Crystal & Symmetry & Case & Functional & Remark & Result \\
\hline
the reaction CH3CHCH2* → CH3CCH2* + H* on Hf/N-terminated HfN(100) & - & - & harmonic transition-state theory on r²SCAN+rVV10//rev-vdW-DF2 & the same calculation in rev-vdW-DF2 missed its lab check on barriers & log10 of the forward rate constant in s⁻¹ at 200 °C 3.7; log10 of the forward rate constant in s⁻¹ at 300 °C 5.4; log10 of the forward rate constant in s⁻¹ at 400 °C 6.6; log10 of the reverse rate constant in s⁻¹ at 300 °C, per site at unit coverages 5.3; log10 of the reactive sticking probability at 300 °C -0.1 \\
H loss from CH₃CH₂CHC* to give CH₃CHCHC* and H* on the Si-terminated (101̄1) facet of hexagonal-phase MoSi₂ & - & - & RPBE//rev-vdW-DF2 & not checked against measurements & ΔE_rxn (species adsorbed separately) 0.39 eV \\
anatase TiO₂ & I4₁/amd & Zn(Ti), spin state with total moment 1 μB for defect charge +1 and 0 μB for defect charge 0 & hybrid DFT (HSE06) & the same atoms are lower as another defect; from an extrapolated curve; such values missed their lab check & relaxation energy in charge state +1, from the equilibrium geometry of charge state 0 1.28 eV; dimensionless Huang–Rhys coupling constant S for the defect relaxing in charge state +1 from its charge 0 geometry 30 \\
Cl–H bond cleavage (HCl* → Cl* + H*) on the F-covered (12.1 atoms/nm²) Si termination of tetragonal WSi₂(112) & - & 1.24 nm² surface supercell & optB88-vdW//rev-vdW-DF2 & the same calculation in rev-vdW-DF2 missed its lab check on clean surfaces' barriers; the surface itself rearranges; the layer has a lower arrangement that the search missed; the layer rearranges into a higher form than its reference, and a lower one may exist; the search may have missed a lower arrangement of the layer; may include a further rebuilding of the surface; the saddle is mainly another motion than the bond's breaking & ETS − EIS, with the adsorbed reactant as initial state 0.80 eV \\
c-CCCHCHCCHCHCH/Rh(100) & - & - & optB88-vdW//rev-vdW-DF2 & the same calculation in rev-vdW-DF2 missed its lab check & reaction energy of formation from gaseous CH₄ and gaseous H₂ 8.23 eV \\
clean wurtzite ZnO(101̄0) & - & surface Zn atom (bonded to 3 O, and to Si of the adsorbate; 0.3 Å above the adsorbate-free surface's top heavy atom) beside the adsorbed product of the step Si2Cl6 → SiCl3* + SiCl3* (SiCl3 = trichlorosilyl), coverage = 0.75/nm2 & PBEsol ΔSCF on r²SCAN+rVV10 geometries & its lab check passed, but had no case like this; its calibration, in a metal, may not carry over; the product may have lower forms & Zn 2p3/2 binding energy (referenced to the vacuum level of the adsorbate-free surface, calibrated to one measured line) 1026.80 eV \\
C & Fd-3m & Al on C's site next to S on C's site, charge 0, spin 1/2, about Cs symmetry, nucleus: C with 4 C at 1.51 to 1.55 Å, 3.92 Å from the atom with the most spin, mean of 2 alike & PBEsol on HSE06 geometries & - & A_iso(¹³C) 30.4 MHz; ¹³C anisotropic hyperfine parameter b (A∥ = a + 2b) 1.63 MHz; Voronoi atomic spin population ρ 0.020 electrons \\
BP & F4̄3m & (100) slab, cut across a 1.13 Å interplanar spacing, 18.1 Å slab with P and B terminations on opposite faces, 3.21 × 6.41 Å reconstructed supercell & DFT (r2SCAN) & may depend on the slab's thickness & work function Φ (on the side cut with P outermost) 5.81 eV; work function Φ (on the side cut with B outermost) 4.22 eV \\
hydroxylated monoclinic HfO₂(1̄11) surface (2.3 terminal OH/nm², 2.3 bridging OH/nm²) & - & surface Hf atom (bonded to 6 O and H; 1.6 Å below the adsorbate-free surface's top heavy atom) beside the adsorbed product of the step O-SiH2(NHtBu)* + H2O → O-SiH2(OH)* + tBuNH2 (earlier: SiH2(NHtBu)2 binds at O-H and loses NHtBu as tBuNH2), coverage = 0.76/nm2 & PBEsol ΔSCF on r²SCAN+rVV10 geometries & its lab check passed, but had no case like this; its calibration, in a metal, may not carry over; the product may have lower forms; less sure for a transition metal in a compound & Hf 4f7/2 binding energy (referenced to the vacuum level of the adsorbate-free surface, calibrated to one measured line) 20.98 eV \\
α-cristobalite SiO2(101) with 4.9 single silanols per nm² & - & Sb atom (in C6H18ClGaSbSi2; bonded to Ga and 2 Si) of the adsorbed product of the step O-GaCl2* + Sb(SiMe3)3 → O-GaCl(Sb(SiMe3)2)* + SiMe3Cl (earlier: GaCl3 monomer binds at O-H and loses Cl as HCl), coverage 0.61 per nm² & PBEsol ΔSCF on r²SCAN+rVV10 geometries & its lab check passed, but had no case like this; its calibration, in a metal, may not carry over; the product may have lower forms; less sure, as electrons probably drifted into a level that the hole pulls down & Sb 3d5/2 binding energy (referenced to the vacuum level of the adsorbate-free surface, calibrated to one measured line) 533.44 eV \\
a regular Al atom (as a self-trapping site) near the interface of amorphous Al2O3 on amorphous InGa3Zn2O8 & - & 1.9 Å into the amorphous Al2O3 from interface 2, at a site bonded to 4 O & hybrid DFT (HSE06) & one site in one model; shallow levels aren't counted & q for E_VBM ≤ EF ≤ E_CBM in a-InGa₃Zn₂O₈ 0.00 e \\
Sn-for-Si substitution at the (011) twin boundary of MnP-structure NiSi & - & areal solute density 1.51 atoms/nm² & DFT (r2SCAN) & not checked against measurements & lowest segregation energy relative to the same kind of site in bulk NiSi (negative if bound) -0.15 eV \\